Q: What does r2SCAN+U give for Cs2TlMoF6 (space group Fm-3m)?
A: The valence band edge splitting ΔEv between spin channels is 1.33 eV and the energy of the other spin channel's band edge above the conduction band minimum is 0.22 eV.

Task: estimate the r²SCAN result for HfZrTi (space group P63/mmc).
Answer: K 92.3 GPa